Calculated properties

| crystal | space group | system | functional | remark | computed band-gap energy [eV] | measured |
|---|---|---|---|---|---|---|
| PbTi3 | No. 63 | - | HSE06 | - | 0.00 | - |
| LiO3 (lithium ozonide) | No. 44 | (010)-oriented surface, 12.4 Å film | HISS | - | 0.00 | - |
| C40 vanadium disilicide | No. 180 | (11-20)-oriented surface, 9.8 Å film | HISS | - | 0.00 | bulk VSi2 (P6222): band gap = 0 eV (a metal, no gap) |
| PtSe | No. 84 | - | SCAN | - | 0.24 | - |
| NbKCsFrO4 | No. 82 | - | HSE06 | - | 4.93 | - |
| MnFe3Ni | I4mm | (110) surface, 3.9 Å film | r2SCAN | - | 0.00 | - |
| Pb2STe | C2/m | (001) surface, 7.2 Å film | HISS | - | 0.51 | - |
| Ga3Al5Sb4As4 | No. 8 | - | LDA | doubtful: the gap is so narrow that the bands may be crossed or inverted | 0.11 | - |
| ZrSnTe4 | Cmc21 | - | HSE06 | - | 0.63 | - |
| Cs2TiF4Cl2 | C2/m | (010) surface, 6.9 Å film | HISS+SOC | - | 5.69 | - |
| Sn2Se3Te | No. 31 | 2D sheet, 1 layer | HSE12s | - | 0.53 | - |
| PtCr | No. 123 | - | HSE06 | - | 0.00 | - |